exit-channel complex of the gas-phase protolysis WBr5 + HN(CH3)2 ⟶ W(N(CH3)2)Br4 + HBr, doublet; ωB97X-D3(BJ); scissile W–Br bond distance: 4.52 Å; Mayer bond index of the W-Br bond that the reaction cleaves: 0.03; scissile H–N bond distance: 2.21 Å; Mayer bond index of the H-N bond that the reaction cleaves: 0.00; W-N bond distance (bond that forms during the reaction): 1.94 Å; W–N Mayer BO (bond made in the reaction): 1.25